First-principles data

compound & space group & theory & result \\
\hline
C10H16Br2N2O2S & P-1 & r2SCAN+rVV10 & electric field gradient V$_{zz}$ at S -17.9 ×10²¹ V/m²; asymmetry parameter η of the S EFG tensor 0.06; absolute value of eQV_zz/h at the sulfur nucleus 30.1 MHz; frequency of the uppermost S NQR line 15.0 MHz \\
ThSc$_{2}$ & R$\bar{3}$m & DFT-r2SCAN & electric field gradient V$_{zz}$ at Th -4.55 ×10²¹ V/m²; asymmetry parameter η of the Th EFG tensor 0.00; absolute value of eQV_zz/h at the thorium nucleus 342 MHz; frequency of the uppermost Th NQR line 103 MHz; electric field gradient V$_{zz}$ at Sc 1.54 ×10²¹ V/m²; asymmetry parameter η of the Sc EFG tensor 0.00 \\